| crystal | theory | log₁₀ of the hole density in cm⁻³ | log10(compensating charge concentration [cm^-3]) | chemical-potential supersaturation [eV] |
|---|---|---|---|---|
| Al-doped 4H-SiC (N_Al = 10^18.4 cm⁻³, T_growth = 2200 °C, anion share = 1) | VASP (PBEsol with hybrid band edges) | 16.15 | 15.15 | -1.52 |